Calculated properties

At the PBEsol ΔSCF on r2SCAN+rVV10 geometries level, a C atom (bonded to 3 H and Al; one of 2 alike) of intact adsorbed AlHMe2 on Ru(0001)-p(2×2)-O (θ = 1/4, hcp sites) (areal coverage of 0.99 per square nanometer) (remark: its lab check passed, but had no case like this; partly dissociated, with a bond stretched by over 18%; at best metastable, as a reacted form is lower) shows a core-level C 1s binding energy (from the Fermi level, calibrated to one measured line) of 282.68 eV.

According to PBEsol ΔSCF on r2SCAN+rVV10 geometries, a C atom (in C8H22HfN3; bonded to 3 H and C; one of 4 alike) of the adsorbed product of the step O-Hf(NEt2)3* + NH3 → O-Hf(NH2)(NEt2)2* + HNEt2 (earlier: Hf(NEt2)4 binds at O-H and loses NEt2 as HNEt2) on α-cristobalite SiO2(101) with 4.9 Q³ silanols/nm² (areal coverage of 0.61 per square nanometer) (remark: its lab check passed, but had no case like this; the product may have lower forms) has a core-level C 1s binding energy (from the vacuum level of the adsorbate-free surface, calibrated to one measured line) of 289.90 eV.

According to RPBE ΔSCF on r2SCAN+rVV10 geometries, a C atom (bonded to O, and to 4 W of the surface) of intact adsorbed CO on clean W(110) surface (areal coverage of 0.88 per square nanometer) (remark: its lab check passed, but had no case like this) has a core-level C 1s binding energy (from the Fermi level, calibrated to one measured line) of 284.69 eV.

At the r2SCAN ΔSCF on r2SCAN+rVV10 geometries level, a C atom (bonded to H, C and N; 1.1 Å below the adsorbate-free surface's top heavy atom) of intact adsorbed imidazole on amorphous HfO2 with 6.7 OH per nm² (coverage 0.84 per nm²) (remark: its lab check passed, but had no case like this; one small patch, and a learned potential made the glass) shows a core-level C 1s binding energy (from the vacuum level of the adsorbate-free surface, calibrated to one measured line) of 290.15 eV.

At the RPBE ΔSCF on r2SCAN+rVV10 geometries level, a C atom (bonded to 2 H, C and Ga; one of 3 alike) of intact adsorbed GaEt3 on Mo(110), with half a layer of O in threefold hollows (2×1) (coverage 0.89 per nm²) (remark: its lab check passed, but had no case like this; at best metastable, as a reacted form is lower) shows a core-level C 1s binding energy (from the Fermi level, calibrated to one measured line) of 283.09 eV.

According to PBEsol ΔSCF on r2SCAN+rVV10 geometries, a C atom (bonded to H, 2 C and Pt, and to Ir of the surface) of intact adsorbed Pt(MeCp)Me3 on clean Ir(111) surface (areal coverage of 0.98 per square nanometer) (remark: its lab check passed, but had no case like this) has a core-level C 1s binding energy (from the Fermi level, calibrated to one measured line) of 284.37 eV.

According to PBEsol ΔSCF on r2SCAN+rVV10 geometries, a C atom (bonded to 3 H and C; one of 4 alike) of intact adsorbed Si(OEt)4 on clean α-Al2O3(0001) (areal coverage of 0.73 per square nanometer) (remark: its lab check passed, but had no case like this) has a core-level C 1s binding energy (from the vacuum level of the adsorbate-free surface, calibrated to one measured line) of 291.08 eV.

At the HSE06 ΔSCF on r2SCAN+rVV10 geometries level, a C atom (bonded to 3 H and Zn) of intact adsorbed ZnMe2 on bare amorphous InGaZnO4 substrate (areal coverage of 0.86 per square nanometer) (remark: its lab check passed, but had no case like this; one small patch, and a learned potential made the glass; at best metastable, as a reacted form is lower) shows a core-level C 1s binding energy (from the vacuum level of the adsorbate-free surface, calibrated to one measured line) of 289.14 eV.

According to r2SCAN ΔSCF on r2SCAN+rVV10 geometries, a C atom (bonded to 3 H and C; one of 2 alike) of intact adsorbed HNEt2 on clean Si(100)-p(2×2) surface with asymmetric dimers (areal coverage of 0.85 per square nanometer) has a core-level C 1s binding energy (from the vacuum level of the adsorbate-free surface, calibrated to one measured line) of 290.66 eV.

At the PBEsol ΔSCF on r2SCAN+rVV10 geometries level, a C atom (bonded to 3 H and C; C-C 1.50 Å; one of 2 alike) of gaseous (2,4-dimethylpentadienyl)(ethylcyclopentadienyl)ruthenium (Ru(EtCp)(dmpd)) (isolated-molecule calculation) (remark: its lab check passed, but lacked some of these elements) shows a core-level C 1s binding energy (from the vacuum level, calibrated to one measured line) of 290.27 eV and a core-level C 1s binding-energy shift (relative to C bonded to 4 H in gaseous CH4) of -0.57 eV.

According to PBEsol ΔSCF on r2SCAN+rVV10 geometries, a C atom (in C8H24N4Ta; bonded to 3 H and N, and to Ti of the surface) of reacted Ta(NMe2)5 (split into C8H24N4Ta (on Si and Ti) and C2H6N (on Ti)) on bare C54-TiSi2(001) (coverage 0.64 per nm²) (remark: its lab check passed, but had no case like this; the thin slab distorts; the surface is metastable, as it has a lower form; other products may be lower) has a core-level C 1s binding energy (from the Fermi level, calibrated to one measured line) of 285.88 eV.